Simulation summary

| Crystal | Symmetry | Case | Theory | Remark | Density of states N(E) averaged over approximately EF ± 0.4 eV [states/eV per atom] |
|---|---|---|---|---|---|
| PdNi2Sn | P4/mmm | In substituting for Sn, 25% In | HSE12s | - | 0.501 |
| trigonal HfZrPtTe6 | P3m1 | neutral Te-site vacancy (site 3 of 6), supercell size: 36 atoms | rVV10 | doubtful: the average over energy may be far from the value at the Fermi level itself, and can even change the other way | 0.416 |